Computed values

Crystal	Space group	Case	Functional	Result
ordered InP0.5As0.5	#115	+2.4% shear strain between [110] and [001]	RPBE	energy relative to the unstrained structure 1.772 meV per atom; shear stress τ 0.826 GPa
wurtzite zinc monoxide	#186	+3% biaxial strain in the (0001) plane, other dimensions held	WC	energy relative to the unstrained structure 20.54 meV per atom; mean in-plane stress (negative in compression) 8.757 GPa